DFT results

Be2Si2SbAs3 (Pc), H at an interstitial site (H_i)
functional: r²SCAN, against HSE06's band edges
donor CTL below the CB minimum: 0.85 eV
depth of the deepest CTL from the closest band edge: 0.37 eV
acceptor level above the VBM: 0.37 eV
formation energy of H_i⁺ at the VBM: 1.53 eV

Sc2Ge3Br6Cl6 (P-31m), substitutional Ga on the Ge site (GaGe)
functional: r²SCAN+rVV10, against HSE06's band edges
donor CTL below the CB minimum: 1.36 eV
acceptor level above the VBM: 1.57 eV
depth of the deepest CTL from the closest band edge: 1.36 eV

La3YMg2Te2Se6 (P21/c), substitutional Ca on the La site (CaLa)
functional: r²SCAN, against HSE06's band edges
donor CTL below the CB minimum: 2.42 eV
acceptor level above the VBM: 0.14 eV
depth of the deepest CTL from the closest band edge: 0.14 eV

ScIrO3 (R-3), substitutional Y on the Sc site (YSc)
functional: r²SCAN, against HSE06's band edges
donor CTL below the CB minimum: 3.00 eV
depth of the deepest CTL from the closest band edge: 0.35 eV